Simulation summary

* calcium metagermanate perovskite [Pnma, No. 62], P in an interstitial position: the study of a defect (r2SCAN, against HSE06's band edges) ΔHf of the defect at EF = E_VBM + Eg/2 in its most favorable growth limit 4.89 eV, formation energy of the interstitial with the Fermi level at midgap, referenced to the pure element 1.98 eV
* orthorhombic CdBeTe2 [Pna2_1, No. 33], Li atom occupying a Cd lattice site: the study of a defect (r2SCAN+rVV10, against HSE06's band edges) ΔHf of the defect at EF = E_VBM + Eg/2 in its most favorable growth limit -0.43 eV
* PbCN2 [Pnma], B on C's site: the study of a defect (r2SCAN+rVV10, against HSE06's band edges) ΔHf of the defect at EF = E_VBM + Eg/2 in its most favorable growth limit 2.22 eV
* tetragonal Al2GeS [I-42d, No. 122], S vacancy: the study of a defect (r2SCAN, against HSE06's band edges) ΔHf of the defect at EF = E_VBM + Eg/2 in its most favorable growth limit 2.11 eV
* pyrochlore Sc2Si2O7 [Fd-3m], interstitial Na: the study of a defect (r2SCAN, against HSE06's band edges, with one trapped carrier's self-interaction removed) ΔHf of the defect at EF = E_VBM + Eg/2 in its most favorable growth limit 4.22 eV, formation energy of the interstitial with the Fermi level at midgap, referenced to the pure element 2.70 eV
* tetragonal MgBeSi2P4 [I-4, No. 82], Ge atom occupying a P lattice site: the study of a defect (r2SCAN, against HSE06's band edges) ΔHf of the defect at EF = E_VBM + Eg/2 in its most favorable growth limit 1.39 eV, defect formation energy at mid-gap on the lowest-energy site under the most favorable growth conditions 1.39 eV
* tetragonal Be2GeSiN4 [I-4, No. 82], vanadium atom occupying a Si lattice site: the study of a defect (r2SCAN, against HSE06's band edges) ΔHf of the defect at EF = E_VBM + Eg/2 in its most favorable growth limit 1.37 eV
* MgIn2SnAs4 [I-42m], Fe on Sn's site: the study of a defect (r2SCAN+rVV10, against HSE06's band edges) ΔHf of the defect at EF = E_VBM + Eg/2 in its most favorable growth limit 1.65 eV
* tetragonal Ca2Ge7O16 [P-4b2, No. 117], Fe atom occupying a Ge lattice site: the study of a defect (r2SCAN, against HSE06's band edges) ΔHf of the defect at EF = E_VBM + Eg/2 in its most favorable growth limit 1.13 eV
* CdO [Fm-3m], interstitial Si: the study of a defect (r2SCAN, against HSE06's band edges) ΔHf of the defect at EF = E_VBM + Eg/2 in its most favorable growth limit -0.94 eV, formation energy of the interstitial with the Fermi level at midgap, referenced to the pure element -5.40 eV
* ScGa7N8 [Cm], interstitial Ni: the study of a defect (r2SCAN, against HSE06's band edges) ΔHf of the defect at EF = E_VBM + Eg/2 in its most favorable growth limit 3.94 eV, formation energy of the interstitial with the Fermi level at midgap, referenced to the pure element 3.29 eV
* orthorhombic Ba3In2Sb4 [Pnnm, No. 58], H in an interstitial position: the study of a defect (r2SCAN+rVV10, against HSE06's band edges) ΔHf of the defect at EF = E_VBM + Eg/2 in its most favorable growth limit 1.19 eV
* Mg2GeS4 [Pnma], Zn on Ge's site: the study of a defect (r2SCAN, against HSE06's band edges, with one trapped carrier's self-interaction removed) ΔHf of the defect at EF = E_VBM + Eg/2 in its most favorable growth limit 1.54 eV, defect formation energy at mid-gap on the lowest-energy site under the most favorable growth conditions 1.54 eV
* orthorhombic NaBaSn [Imm2, No. 44], Ag in an interstitial position: the study of a defect (r2SCAN, against HSE06's band edges) ΔHf of the defect at EF = E_VBM + Eg/2 in its most favorable growth limit 0.58 eV, formation energy of the interstitial with the Fermi level at midgap, referenced to the pure element 0.49 eV
* tetragonal AgMg2GaTe4 [I-42m, No. 121], Tl atom occupying a Ga lattice site: the study of a defect (r2SCAN+rVV10, against HSE06's band edges) ΔHf of the defect at EF = E_VBM + Eg/2 in its most favorable growth limit 0.54 eV
* tetragonal Ag2ZnGeTe4 [I-4, No. 82], Al atom occupying a Ge lattice site: the study of a defect (r2SCAN+rVV10, against HSE06's band edges) ΔHf of the defect at EF = E_VBM + Eg/2 in its most favorable growth limit 0.16 eV
* trigonal Mg2ZnAs2 [P3m1, No. 156], H in an interstitial position: the study of a defect (r2SCAN, against HSE06's band edges) ΔHf of the defect at EF = E_VBM + Eg/2 in its most favorable growth limit 1.85 eV
* zinc-blende MgSe [F-43m], As on Mg's site: the study of a defect (r2SCAN+rVV10, against HSE06's band edges) ΔHf of the defect at EF = E_VBM + Eg/2 in its most favorable growth limit 1.40 eV
* zircon (ZrSiO4), Y atom occupying a Zr lattice site: the study of a defect (r2SCAN, against HSE06's band edges, with one trapped carrier's self-interaction removed) ΔHf of the defect at EF = E_VBM + Eg/2 in its most favorable growth limit -0.30 eV
* LaNb7O12 [P21/c], interstitial Au: the study of a defect (r2SCAN, against HSE06's band edges) ΔHf of the defect at EF = E_VBM + Eg/2 in its most favorable growth limit 4.30 eV, formation energy of the interstitial with the Fermi level at midgap, referenced to the pure element 4.30 eV
* cubic BeTe (beryllium telluride) [F-43m, No. 216], Ge atom occupying a Te lattice site: the study of a defect (r2SCAN, against HSE06's band edges, with one trapped carrier's self-interaction removed) ΔHf of the defect at EF = E_VBM + Eg/2 in its most favorable growth limit 2.14 eV
* orthorhombic K2PtSe2 [Immm, No. 71], As atom occupying a Se lattice site: the study of a defect (r2SCAN+rVV10, against HSE06's band edges) ΔHf of the defect at EF = E_VBM + Eg/2 in its most favorable growth limit 0.84 eV
* BaGa2Sb2 [Pnma], interstitial H: the study of a defect (r2SCAN+rVV10, against HSE06's band edges) ΔHf of the defect at EF = E_VBM + Eg/2 in its most favorable growth limit 1.28 eV
* hexagonal Na3Ca3AlP4 [P6_3mc, No. 186], Fe atom occupying an Al lattice site: the study of a defect (r2SCAN, against HSE06's band edges) ΔHf of the defect at EF = E_VBM + Eg/2 in its most favorable growth limit 0.09 eV